r²SCAN predicts that a neutral copper vacancy in tetragonal NiCu2Al4 (space group I4/mmm, no. 139) (supercell of 28 atoms) has a density of electronic states g(E) within roughly 0.4 eV on either side of the Fermi level of 0.251 states/eV per atom.

r²SCAN gives PtRh5Al6 (space group Cmmm) a density of electronic states g(E) within roughly 0.4 eV on either side of the Fermi level of 0.295 states/eV per atom.